Calculated properties

[r2SCAN+rVV10] hexagonal HgZn2 (space group P6/mmm): density = 10.22 g/cm^3, formation energy with respect to competing phases = 184 meV atom⁻¹, cohesive energy (E_coh) = 1.19 eV atom⁻¹, density of states at the Fermi energy = 0.26 per eV per atom
[PBEsol] tetragonal LaPtSi (space group I41md): ω_log = 12.1 meV, London penetration depth λL in the clean limit = 93 nm, intrinsic coherence length ξ0 = 41 nm, Fermi-surface variation of the superconducting energy gap Δ = 56 %, λ⟨ω²⟩ = 219 meV²
[r2SCAN] monoclinic O24Pr4Rh7Sc5 (space group P21) (remark: 4f moments left out): net magnetization = 0.00 μB/atom
[r2SCAN+rVV10] tetragonal AsSiTa (space group P4/nmm): lowest plasma frequency ωp along any direction = 2.60 eV, plasma frequency maximized over polarization directions = 3.07 eV, RMS Fermi velocity vF,rms = 4.46 10⁵ m/s, resistivity–mean free path product = 30.9 10⁻¹⁶ Ω m², product of bulk resistivity and mean free path along the most favourable axis = 28.0 10⁻¹⁶ Ω m², ρλ along the worst axis = 32.7 10⁻¹⁶ Ω m²
[HSE06] monoclinic Zn2As2O7 (zinc pyroarsenate) (space group C2/m): computed lowest direct bandgap = 4.66 eV, density = 4.94 g/cm^3, formation energy with respect to competing phases = 17 meV atom⁻¹
[r2SCAN] Y5Se7 (space group C2/m): average volume per atom = 26.0 A^3/atom
[r2SCAN] hexagonal OsTc2 (space group P63/mmc): net magnetization = 0.00 μB/atom
[r2SCAN+rVV10] trigonal Ac2CN2O2 (space group P-3m1): computed band gap = 3.57 eV